At the r2SCAN+rVV10 level, monoclinic La6Ru2PtCl3 (space group C2/m, No. 12) shows an electronic density of states N(E$_{F}$) with SO coupling of 0.37 per eV per atom and an atomisation energy per atom including spin-orbit effects of 5.30 eV atom⁻¹.
At the r2SCAN+U level, Cu$_{2}$Mn$_{3}$O$_{8}$ (space group C2/m, no. 12) shows a bulk modulus K of 159 GPa.